Calculated properties

Calculations on the (0001) facet of rhombohedral La4Zn2In intermetallic (space group R-3m, No. 166) (slab thickness = 8.4 Å) with WC yield a density of states within about 0.2 eV of the Fermi level of 1.440 states/eV per atom.
With HSE06, we obtain for the (101) surface of Ti4CuBi2 (space group I4/mcm) (10.9 Å film) a density of states within about 0.2 eV of the Fermi level of 0.659 states/eV per atom.
Calculations on a (11-20)-oriented trigonal lanthanum scandium nickel silicide LaScNi2Si2 surface (space group P-3m1, No. 164) (slab thickness = 4.1 Å) with HISS yield a density of states within about 0.2 eV of the Fermi level of 0.482 states/eV per atom.
Calculations on the (100) surface of PtAu4Ag4 (space group I4/mmm) (8.5 Å film) with PBEsol yield a density of states within about 0.2 eV of the Fermi level of 0.304 states/eV per atom.
With r2SCAN+rVV10, we obtain for a (100)-oriented orthorhombic ordered PtGe0.5Si0.5 surface (space group Pmma, No. 51) (slab thickness = 7.3 Å) a density of states within about 0.2 eV of the Fermi level of 0.246 states/eV per atom.
With SOGGA, we obtain for a (11-20)-oriented trigonal iron germanide Fe5Ge surface (space group P-3m1, No. 164) (slab thickness = 6.0 Å) a density of states within about 0.2 eV of the Fermi level of 0.945 states/eV per atom, a spin polarisation near the Fermi level of -26.51 % and a largest spin moment on one atom of 2.521 μB.
Calculations on the (010) surface of HfPdSb (space group Pnma) (4.4 Å film) with BLYP yield a density of states within about 0.2 eV of the Fermi level of 0.785 states/eV per atom.
With PBEsol, we obtain for orthorhombic V5Cr intermetallic (space group Cmmm, No. 65) a density of states within about 0.2 eV of the Fermi level of 1.488 states/eV per atom, a shear modulus (Hill average) of 35.48 GPa, a Young's modulus (Hill average) of 100.7 GPa, a Poisson's ratio (Hill average) of 0.420, a longitudinal speed of sound in a polycrystal of 6.168 km/s and a transverse speed of sound in a polycrystal of 2.295 km/s.